Calculated properties

| Compound | Symmetry | Case | Functional | Remark | Result |
|---|---|---|---|---|---|
| *SiHI → *SiH + *I on Mo5Si3(110) (Si-terminated) | - | - | optB88-vdW//rev-vdW-DF2 | not checked against measurements | Δ_rE for separately adsorbed species -0.60 eV |
| dissociation of adsorbed N2H4 into NH2NH* and H* on Ru(0001) bearing 1.3 hexafluoroacetylacetonate per nm² | - | 1.59 nm² cell, hfac: hexafluoroacetylacetonate | harmonic transition-state theory on optB88-vdW//rev-vdW-DF2 | the same calculation in rev-vdW-DF2 missed its lab check on clean surfaces' barriers; any barrier to entering the layer is left out | log10 of the reactive sticking coefficient at 300 °C, neglecting site blocking by the layer 0.0 |
| B diffusion along the coincidence interface of Ru(0001) with Si-terminated 3C-SiC(111) | - | periodic interface cell with 4:3 surface cells, 30° between the lattices, SiC strain 1.4% × 1.4% | DFT (r2SCAN) | this method missed its lab check; an idealized interface | activation energy for diffusion along [2-1-10] (including any defect formation energy) 2.15 eV; activation energy for diffusion along [01-10] (including any defect formation energy) 2.15 eV; change in diffusion activation energy from bulk to boundary (direction of lowest activation energy) 0.40 eV; activation energy of the triple product sδD_gb minus that of bulk diffusion (easiest direction) -1.05 eV |
| hydroxylated α-cristobalite SiO2(101) (single silanols, 4.9 OH/nm²) | - | surface O atom (bonded to H and Si, and to Fe of the adsorbate; level with the adsorbate-free surface's top heavy atom) beside the adsorbed product of the step O-Fe(C5H5)* + HCOOH → O-Fe(O2CH)* + CpH (earlier: FeCp2 binds at O-H and loses Cp as CpH), surface coverage 0.61 nm⁻² | r2SCAN on r2SCAN+rVV10 geometries | the product may have lower forms; less sure, as electrons probably drifted into a level that the hole pulls down | Bader charge on O in the core-hole state, including the charge of the hole -0.89 e |
| In-Ga-O in the amorphous phase (In:Ga at. ratio 1:2) | - | O atom (neighbours Ga at 1.85 Å (which has 4 O), Ga at 1.92 Å (4 O), Ga at 1.94 Å (5 O)), pristine, quenched model 6, 1 eV broadening, energies calibrated against the measured ZnO peak | LAK with a full core hole on r2SCAN geometries | not checked against measurements; a learned potential made the glass | absolute height of the 1st of 4 peaks in the oxygen K-edge absorption spectrum 1.04 Mb; O K-edge XAS peak cross-section (peak 2 of 4) 1.10 Mb; peak absorption cross section σ_peak at the oxygen K edge (3rd peak out of 4) 0.60 Mb; O K-edge XAS peak cross-section (peak 4 of 4) 0.42 Mb |
| tetragonal (P42/nmc) ZrO2 co-doped with 6.25 at.% Sr and 6.25 at.% Mo (cation basis) | - | 0 GPa, Zr28Sr2Mo2O64 quasirandom supercell, single configuration | DFT (PBEsol) | the same calculation in r2SCAN+rVV10 missed its lab check | ΔE relative to the polar Pca2_1 phase -26.6 meV per formula unit |
| polar orthorhombic (Pca21) HfO2 with Si on 6.25% of the cation sites and Sn on 6.25% of the cation sites | - | zero external stress, single Hf28Si2Sn2O64 SQS cell, concerted ferroelectric switching by O migration across the cation layers via Pbcm | r2SCAN+rVV10 | the polar phase is strongly distorted | volume per cation site at the transition state 32.37 Å3; computed band gap E_g (at the transition state) 4.1 eV |
| polar Pca2_1 Hf0.5Zr0.5O2(001) slab between the N faces of two HfN(111) electrodes shorted together | - | 8 cation planes thick, ordered alloy, rock-salt HfN strained to fit the film, abrupt single-domain model, polarization counted from cubic fluorite, at the interface that the polarization points toward | r2SCAN+rVV10 | not checked against measurements; the electrode is strained by up to 5.3%; an electrode reconstructed; the film reconstructed here | areal density of contacts between zirconium in the film and hafnium in the electrode 6.3 per nm²; shortest Zr(film)–Hf(electrode) distance 3.28 Å; average Zr(film)–Hf(electrode) contact distance 3.56 Å |
| Fe | Im-3m, cubic | under (112)[11-1] shear, all other stress components relaxed | DFT (r2SCAN) | the same calculation in PBEsol missed its lab check; functionals differ widely for this metal; in PBEsol an instability sets in before the peak | ideal shear strength (first maximum of the true stress) 12.7 GPa |
| added Ni atom in a-WO3 | - | most stable site in each amorphous cell, cell-averaged | DD-PBE0 on r2SCAN geometries | not checked against measurements; a learned potential made the glass; charge or spin leaves the guest in some cells; this method may prefer other sites | trap level E_t − E_v (2+/3+) 1.31 eV |
| polar Pca2_1 Hf0.5Zr0.5O2(001) slab between the (110) faces of two tungsten electrodes shorted together | - | film of 8 cation layers, cation-ordered alloy, lattice-matched bcc W, sharp interfaces and a single domain, cubic fluorite as the P = 0 reference, upward polarization, one extra O atom between bottom-counted cation planes 2 and 3, areal density (1/79) Å⁻², no net charge in the cell, plane numbering starting at the interface P points away from | r2SCAN+rVV10 | not checked against measurements; the added atom left the layer that it was put in | N(E_F) in cation plane 1 0.078 per eV per cation; N(E_F) in cation plane 2 0.0040 per eV per cation; N(E_F) in cation plane 3 0.00020 per eV per cation; N(E_F) in cation plane 4 2e-05 per eV per cation; N(E_F) in cation plane 5 5.2e-05 per eV per cation; N(E_F) in cation plane 6 0.00062 per eV per cation |
| ordered Mg0.25Zn0.75Se | P-43m, cubic | K at the Mg position, ordered compound, μ_i set to the pure elements | rev-vdW-DF2 with HSE06 band edges | not converged with the cell's size; not checked against measurements | formation energy with the Fermi level at midgap 2.51 eV; energetically most favorable charge state, Fermi level halfway between VBM and CBM -1 e |